Computed values

Compound & Space group & System & Theory & Band gap of the bands used, in HSE06 with spin-orbit coupling [eV] \\
\hline
magnesium orthovanadate & #64 & - & r²SCAN's bands fitted to HSE06's (with spin-orbit coupling) & 5.10 \\
MgZn2Te3 & #44 & - & r²SCAN's bands fitted to HSE06's (with spin-orbit coupling) & 2.27 \\
ilmenite-type CuVO3 & R-3 & - & r²SCAN's bands fitted to HSE06's (with spin-orbit coupling) & 1.55 \\
K2CuTaSe4 & #70 & - & r²SCAN's bands fitted to HSE06's (with spin-orbit coupling) & 2.84 \\
Ga2GeS & #122 & temperature: 900, bands: hse06, carriers: electrons, doping: 19 & r²SCAN's bands fitted to HSE06's (with spin-orbit coupling) & 1.54 \\
CaPdP2O7 & #74 & - & r²SCAN's bands fitted to HSE06's (with spin-orbit coupling) & 2.38 \\
Sc2SeS2 & #71 & - & r²SCAN's bands fitted to HSE06's (with spin-orbit coupling) & 2.01 \\
Sr5P8 & #12 & - & r²SCAN's bands fitted to HSE06's (with spin-orbit coupling) & 1.83 \\
rhombohedral BiAlO3 & R3c & - & r²SCAN's bands fitted to HSE06's (with spin-orbit coupling) & 3.69 \\
Zn4Se3S & #121 & temperature: 600, bands: hse06, carriers: holes, doping: 19 & r²SCAN's bands fitted to HSE06's (with spin-orbit coupling) & 2.56 \\
Zn2Si2SbAs3 & C2 & - & r²SCAN's bands fitted to HSE06's (with spin-orbit coupling) & 1.28 \\
Mo2TeSe3 & P3m1 & - & r²SCAN's bands fitted to HSE06's (with spin-orbit coupling) & 1.02 \\
Ag2MgGeS4 & Pc & temperature: 600, bands: hse06, carriers: electrons, doping: 19 & r²SCAN's bands fitted to HSE06's (with spin-orbit coupling) & 2.59 \\
Zn2GeTe4 & #121 & - & r²SCAN's bands fitted to HSE06's (with spin-orbit coupling) & 0.88 \\
InGa2Sb3 & #9 & - & r²SCAN's bands fitted to HSE06's (with spin-orbit coupling) & 0.40 \\
SbAsTe3 & #12 & - & r²SCAN's bands fitted to HSE06's (with spin-orbit coupling) & 0.35 \\
SrNb8O14 & #55 & temperature: 600, bands: hse06, carriers: electrons, doping: 19 & r²SCAN's bands fitted to HSE06's (with spin-orbit coupling) & 0.92 \\
Bi4Ga2S9 & #165 & - & r²SCAN's bands fitted to HSE06's (with spin-orbit coupling) & 0.74 \\
GaAlAsP & #160 & - & r²SCAN's bands fitted to HSE06's (with spin-orbit coupling) & 1.96 \\
K4ZnF6 & #167 & - & r²SCAN's bands fitted to HSE06's (with spin-orbit coupling) & 7.29 \\
Sb2TeSe2 & #166 & - & r²SCAN's bands fitted to HSE06's (with spin-orbit coupling) & 0.50 \\
ZnAlON & #26 & - & r²SCAN's bands fitted to HSE06's (with spin-orbit coupling) & 2.51 \\
Ag2GaAlTe4 & #82 & - & r²SCAN's bands fitted to HSE06's (with spin-orbit coupling) & 1.63 \\
ScIn3S6 & R3 & - & r²SCAN's bands fitted to HSE06's (with spin-orbit coupling) & 2.37 \\
chalcopyrite CuGaTe2 & I-42d & - & r²SCAN's bands fitted to HSE06's (with spin-orbit coupling) & 1.11 \\
CoScTe & #216 & - & r²SCAN's bands fitted to HSE06's (with spin-orbit coupling) & 1.25 \\
diyttrium triselenide & #70 & - & r²SCAN's bands fitted to HSE06's (with spin-orbit coupling) & 1.93 \\
MgBeSi2P4 & #82 & - & r²SCAN's bands fitted to HSE06's (with spin-orbit coupling) & 1.95 \\
Bi2Se2S & #166 & - & r²SCAN's bands fitted to HSE06's (with spin-orbit coupling) & 0.20 \\
rocksalt lithium chloride & #225 & - & r²SCAN's bands fitted to HSE06's (with spin-orbit coupling) & 7.74 \\
In4Sb2Se9 & #165 & - & r²SCAN's bands fitted to HSE06's (with spin-orbit coupling) & 0.76 \\
Hg2Zn2Te3Se & #5 & - & r²SCAN's bands fitted to HSE06's (with spin-orbit coupling) & 0.74 \\